First-principles data

hexagonal diamond Si(11-20), 5.7 Å layer with hydrogen surface passivation by GGA-PBE (remark: doubtful: it includes the strain energy of another functional's geometry) => surface formation energy with respect to the bulk and H₂ molecules 0.156 J/m^2